Computed values

compound, symmetry, functional, remark, result, measured
Cs3Bi, Fm-3m, r²SCAN+rVV10, -, modulus of elasticity in shear 5.5 GPa; tensile modulus 14.2 GPa; Poisson ratio (ν) 0.30; density 5.15 g cm⁻³; bulk modulus of elasticity 11.9 GPa; universal elastic anisotropy index 6.4, density = 4.92 g/cm³ (β)
La6CmO12, R-3, DFT-r2SCAN, -, cell volume per atom 16.6 Å³ per atom, -
Sr2Ca2Bi2Cu3O10, I4/mmm, r²SCAN+U, -, Ca NQCC (absolute value) 1.78 MHz; highest ν_NQR(Ca) 0.381 MHz; principal EFG component V_zz at the Bi site -94.5 ×10²¹ V/m²; η of the EFG at Bi 0.00; Bi NQCC (absolute value) 965 MHz; highest ν_NQR(Bi) 161 MHz, -
Ba3Pd4As4, Pmmm, DFT-r2SCAN, "metallic, and in good metals electrons carry most of the heat", K/G 2.25; longitudinal sound velocity 4.02 km s⁻¹; transverse acoustic velocity 2.12 km s⁻¹; mean acoustic wave velocity 2.37 km s⁻¹; T_D 247 K; minimum lattice contribution to the thermal conductivity 0.56 W/mK, -
BaLaON, R3m, r²SCAN shifted to the HSE06 gap, -, computed optical absorption onset relative to E_g 0.18 eV; direct optical absorption onset E_onset at 10 μm⁻¹ 2.73 eV; absorption coefficient at 589 nm from direct transitions 0.37 per μm; photovoltaic efficiency limit of a 0.5 μm film from direct optical transitions 18.2 %, -
Mg2Ag5Ga5, C2/m, DFT-r2SCAN, -, interband contribution to ε_2 at 0.5 eV 148; interband contribution to ε_2 at 0.75 eV 86; interband contribution to ε_2 at 1 eV 49; interband contribution to ε_2 at 1.25 eV 33; interband contribution to ε_2 at 1.5 eV 25; interband contribution to ε_2 at 2 eV 19, -
Sr2Pt3Zn, P63/mmc, DFT-r2SCAN, -, 5d-projected electron count per Pt site in the occupied bands 9.3; DOS-weighted average of E − E_F over occupied Pt 5d states -3.07 eV; 3d-projected electron count per Zn site in the occupied bands 10; DOS-weighted average of E − E_F over occupied Zn 3d states -7.48 eV, -
ZnMo2O7, P21, DFT-r2SCAN, -, elastic constant C46 -0.9 GPa, -
KMg3Pd(AsO4)3, C2/c, DFT-r2SCAN, -, distance to the convex hull 0.0 meV/atom; cohesive energy E_c 4.59 eV/atom; density 4.32 g cm⁻³, -
Nd3Pt7Sb4, C2/m, DFT-r2SCAN, -, total DOS at the Fermi energy calculated with SOC 0.44 per eV per atom, -
CsNaGeF6, Pbcm, DFT-r2SCAN, -, electron effective mass along [001] 0.58 m0; effective electron mass in the a direction 0.61 m0; m_e*[010] 0.63 m0, -
GaCrTe3, Pnma, r²SCAN+rVV10, -, saturation magnetization 0.24 T, -
SrRh2Ga2, I4/mmm, DFT-r2SCAN, -, interband contribution to ε_2 at 0.5 eV 33; interband contribution to ε_2 at 0.75 eV 41; interband contribution to ε_2 at 1 eV 54; interband contribution to ε_2 at 1.25 eV 34; interband contribution to ε_2 at 1.5 eV 24; interband contribution to ε_2 at 2 eV 17, -
CrSbS3, Pnma, r²SCAN+rVV10, -, magnetic moment per atom 0.60 μ_B/atom, -
BaEuPBr, R3m, r²SCAN+rVV10, -, average Bader volume of Ba 28.9 Å³; average Bader volume of Eu 22.2 Å³; average Bader volume of P 38.9 Å³; average Bader volume of Br 39.7 Å³, -
ThTeO5, C2/c, DFT-r2SCAN, -, avg. Bader charge (Th) 2.88 e; avg. Bader charge (Te) 3.50 e; avg. Bader charge (O) -1.28 e, -